Simulation summary

Within r²SCAN, BeAs₂ in C2/c (temp. 300 K) is found to have a cubic anharmonicity of the forces at classical thermal amplitudes as a percentage of the harmonic term of 15, a four-phonon scattering as a percentage of all scattering of heat-carrying phonons of 6 and a percentage contribution of tunneling to thermal conductivity of 0.00.